Calculated properties

Formula & Symmetry & System & Theory & Remark & Result \\
\hline
W2MoGe2Si4 & I4mm & (110) surface, 4.6 Å film & r2SCAN meta-GGA & - & density of states within about 0.2 eV of the Fermi level 0.650 states/eV per atom \\
V$_{5}$Se$_{2}$S$_{2}$ & C2/m & - & DFT-LDA & - & density of states within about 0.2 eV of the Fermi level 0.702 states/eV per atom \\
Au2SbTe & R-3m & (11-20) surface, 8.1 Å film & mTASK & doubtful & density of states within about 0.2 eV of the Fermi level 0.469 states/eV per atom \\
PtSn$_{2}$NbS$_{8}$ & P2/m & 2D sheet, 1L & HSE06+D3(BJ) & doubtful & density of states within about 0.2 eV of the Fermi level 0.198 states/eV per atom \\
(100)-oriented Zn$_{2}$Ag$_{3}$Mg$_{3}$ surface & Immm & 5.0 Å slab & r2SCAN meta-GGA & - & density of states within about 0.2 eV of the Fermi level 0.442 states/eV per atom \\
(11$\bar{2}$0)-oriented NbZrHf$_{2}$N$_{3}$ surface & R3m & 4.8 Å slab & BEEF-vdW & - & density of states within about 0.2 eV of the Fermi level 0.706 states/eV per atom \\
InTeS$_{2}$ & R$\bar{3}$m & - & OFR2 & - & density of states within about 0.2 eV of the Fermi level 0.347 states/eV per atom; mean Fermi velocity 5.329 10⁵ m/s \\
CuPd$_{3}$ & - & (0001) thin film, thickness ~9 Å, Au replacing the outermost Cu atoms & AM05 & - & density of states within about 0.2 eV of the Fermi level 1.260 states/eV per atom \\
Co$_{3}$Fe$_{2}$ & R$\bar{3}$m & - & GGA-PBEsol & not the ground state & density of states within about 0.2 eV of the Fermi level 1.324 states/eV per atom; spin polarisation near the Fermi level -10.78 %; largest spin moment on one atom 1.882 μB \\
(001)-oriented Ir$_{6}$VTi$_{5}$ surface & Immm & 12.1 Å slab & GGA-PBEsol & - & density of states within about 0.2 eV of the Fermi level 0.957 states/eV per atom; spin polarisation near the Fermi level -10.17 %; largest spin moment on one atom 0.554 μB \\
IrCu & C2/m & (010) surface, 8.0 Å film & GGA-PBEsol & - & density of states within about 0.2 eV of the Fermi level 1.041 states/eV per atom \\
(101)-oriented Zn$_{5}$Zr$_{4}$Ca surface & P4/mmm & 13.2 Å slab & r²SCAN+rVV10 & - & density of states within about 0.2 eV of the Fermi level 0.728 states/eV per atom \\
(10$\bar{1}$0)-oriented Hf$_{6}$Si$_{2}$P surface & P$\bar{6}$2m & 12.4 Å slab & r2SCAN meta-GGA & - & density of states within about 0.2 eV of the Fermi level 0.626 states/eV per atom \\
(110)-oriented InHf$_{5}$ surface & P4/mmm & 8.8 Å slab & GGA-PBEsol & - & density of states within about 0.2 eV of the Fermi level 1.244 states/eV per atom \\
(0001)-oriented Ag$_{3}$Mg surface & P6$_{3}$/mmc & 7.1 Å slab & GGA-PBEsol & - & density of states within about 0.2 eV of the Fermi level 0.388 states/eV per atom \\
(100)-oriented Mo$_{3}$Nb$_{2}$Ta surface & Pmma & 9.1 Å slab & GGA-PBEsol & doubtful & density of states within about 0.2 eV of the Fermi level 0.934 states/eV per atom \\
PtCo$_{3}$Rh & - & (11$\bar{2}$0) thin film, slab thickness of about 8 Å & r2SCAN meta-GGA & - & density of states within about 0.2 eV of the Fermi level 0.916 states/eV per atom; spin polarisation near the Fermi level -55.24 %; largest spin moment on one atom 2.155 μB \\
(100)-oriented Ti$_{3}$Nb$_{2}$C$_{5}$ surface & C2/m & 17.8 Å slab & r2SCAN meta-GGA & - & density of states within about 0.2 eV of the Fermi level 0.291 states/eV per atom \\
(110)-oriented Ni$_{3}$CoSc$_{4}$ surface & P4/mmm & 11.0 Å slab & GGA-PBEsol & doubtful & density of states within about 0.2 eV of the Fermi level 0.723 states/eV per atom \\
(100)-oriented NiHf$_{2}$ surface & I4/mcm & 9.5 Å slab & GGA-PBEsol & - & density of states within about 0.2 eV of the Fermi level 1.385 states/eV per atom \\
(0001)-oriented Pt$_{2}$Nb$_{3}$Ti$_{4}$ surface & P$\bar{3}$m1 & 8.4 Å slab & r²SCAN+SOC & - & density of states within about 0.2 eV of the Fermi level 1.608 states/eV per atom \\
(100)-oriented Cu$_{4}$Mg$_{2}$Ca surface & I4/mmm & 9.9 Å slab & GGA-PBEsol & doubtful & density of states within about 0.2 eV of the Fermi level 0.448 states/eV per atom \\
(001)-oriented NiVGe surface & P2$_{1}$/m & 20.1 Å slab & TM & - & density of states within about 0.2 eV of the Fermi level 0.695 states/eV per atom \\
Mg2IrSi2 & P4/mbm & - & WC & - & density of states within about 0.2 eV of the Fermi level 0.160 states/eV per atom \\